Experimentally, Cs2Ga3(As3O10)(AsO4)2 (monoclinic) has a density of 4.384 g/cm³ (single crystal, calculated from X-ray cell). Calculations on Cs2Ga3(As3O10)(AsO4)2 (C2/c) (no spin) with r2SCAN+rVV10 yield a crystallographic density D_x of 4.48 g cm⁻³ and an E_coh per atom of 4.48 eV atom⁻¹. With r2SCAN+D4, we obtain for AgBiO2 (P21/m, no. 11) a crystallographic density D_x of 8.26 g cm⁻³ and a formation energy with respect to competing phases of 23 meV per atom. Calculations on VGe2 (P6222, no. 180) with DFT-PBEsol yield a crystallographic density D_x of 7.64 g cm⁻³, a formation energy with respect to competing phases of 2 meV per atom and a D(E_F) of 0.79 per eV per atom. Calculations on filled skutterudite CeRu4Sb12 with DFT (r2SCAN) yield a crystallographic density D_x of 8.21 g cm⁻³, a formation energy with respect to competing phases of -24 meV per atom, an E_coh per atom of 3.91 eV atom⁻¹ and a D(E_F) of 0.31 per eV per atom. Calculations on double perovskite Ba2ZnWO6 with DFT (r2SCAN) yield a crystallographic density D_x of 7.66 g cm⁻³, a formation energy with respect to competing phases of -18 meV per atom and an E_coh per atom of 5.74 eV atom⁻¹. Calculations on ZnMn2S4 (I41/amd, no. 141) with hybrid DFT (HSE06) yield a crystallographic density D_x of 3.87 g cm⁻³ and a formation energy with respect to competing phases of 160 meV per atom. With r2SCAN+D4, we obtain for Nb2SiTe4 (P-1, no. 2) a crystallographic density D_x of 6.58 g cm⁻³ and a formation energy with respect to competing phases of -29 meV per atom. Calculations on Ba3Ge2S7 (P21/c) with r2SCAN+rVV10 yield a crystallographic density D_x of 4.01 g cm⁻³, a formation energy with respect to competing phases of 6 meV per atom and an E_coh per atom of 4.60 eV atom⁻¹. With DFT (r2SCAN), we obtain for SrCeIr4Ge4 (P4/mmm, no. 123) a crystallographic density D_x of 11.49 g cm⁻³, a formation energy with respect to competing phases of 23 meV per atom, an E_coh per atom of 5.74 eV atom⁻¹ and a D(E_F) of 0.39 per eV per atom. Calculations on Y3TaN4 (Cmmm) with DFT-PBEsol yield a crystallographic density D_x of 8.08 g cm⁻³, a formation energy with respect to competing phases of 34 meV per atom and a D(E_F) of 0.22 per eV per atom. Calculations on Nb3Ni3C (Fd-3m) with DFT (r2SCAN) yield a crystallographic density D_x of 8.56 g cm⁻³, a formation energy with respect to competing phases of 87 meV per atom, an E_coh per atom of 6.17 eV atom⁻¹ and a D(E_F) of 0.90 per eV per atom. With DFT (r2SCAN), we obtain for Ag2AlBO4 (I-4) a crystallographic density D_x of 6.07 g cm⁻³, a formation energy with respect to competing phases of 71 meV per atom and an E_coh per atom of 5.22 eV atom⁻¹. Calculations on Ni2Sn (P63/mmc, no. 194) with BEEF-vdW yield a crystallographic density D_x of 9.12 g cm⁻³, a formation energy with respect to competing phases of 63 meV per atom and a D(E_F) of 0.67 per eV per atom. Calculations on Sr3Cu8Sn4 (P63mc, no. 186) with DFT (r2SCAN) yield a crystallographic density D_x of 7.04 g cm⁻³, a formation energy with respect to competing phases of 53 meV per atom, an E_coh per atom of 3.58 eV atom⁻¹ and a D(E_F) of 0.36 per eV per atom. With DFT-PBEsol, we obtain for Ru5Rh4 (I4/mmm, no. 139) a crystallographic density D_x of 12.61 g cm⁻³, a formation energy with respect to competing phases of 40 meV per atom and a D(E_F) of 0.88 per eV per atom. Calculations on Ba5LaIr4O18 (P1, no. 1) with DFT (r2SCAN) yield a crystallographic density D_x of 7.78 g cm⁻³ and an E_coh per atom of 5.31 eV atom⁻¹. With DFT (r2SCAN), we obtain for MnCo5Ga2 (I4/mmm) a crystallographic density D_x of 8.75 g cm⁻³, a formation energy with respect to competing phases of 28 meV per atom, an E_coh per atom of 4.19 eV atom⁻¹ and a D(E_F) of 0.27 per eV per atom. With r2SCAN+rVV10, we obtain for LaBiSb (P4/nmm, no. 129) a crystallographic density D_x of 8.23 g cm⁻³, an E_coh per atom of 4.01 eV atom⁻¹ and a D(E_F) of 0.639 per eV per atom. Calculations on KLuO2 (R-3m) with r2SCAN+rVV10 yield a crystallographic density D_x of 6.81 g cm⁻³, a formation energy with respect to competing phases of -173 meV per atom and an E_coh per atom of 5.88 eV atom⁻¹. Calculations on Nb36MnSi23 (Pmm2, no. 25) (spin-paired calculation) with DFT (r2SCAN) yield a crystallographic density D_x of 7.06 g cm⁻³, an E_coh per atom of 6.37 eV atom⁻¹ and a D(E_F) of 0.562 per eV per atom. Calculations on Ti8Nb2Os (C2/m, no. 12) with DFT (r2SCAN) yield a crystallographic density D_x of 6.79 g cm⁻³, a formation energy with respect to competing phases of 30 meV per atom, an E_coh per atom of 5.44 eV atom⁻¹ and a D(E_F) of 1.09 per eV per atom. Measurements on Mo2GaC (P63/mmc) find a density of 8.79 g/cm³ (theoretical density from lattice parameters). Calculations on Mo2GaC MAX phase with DFT-PBEsol yield a crystallographic density D_x of 8.73 g cm⁻³, a formation energy with respect to competing phases of 17 meV per atom and a D(E_F) of 0.56 per eV per atom. Calculations on Ag2MgGeSe4 (I-4, no. 82) with r2SCAN+rVV10 yield a crystallographic density D_x of 5.13 g cm⁻³, a formation energy with respect to competing phases of 29 meV per atom and an E_coh per atom of 3.40 eV atom⁻¹. Calculations on Ta3Si2 (P4/mbm) with DFT (r2SCAN) yield a crystallographic density D_x of 12.74 g cm⁻³, a formation energy with respect to competing phases of 44 meV per atom, an E_coh per atom of 7.25 eV atom⁻¹ and a D(E_F) of 0.57 per eV per atom.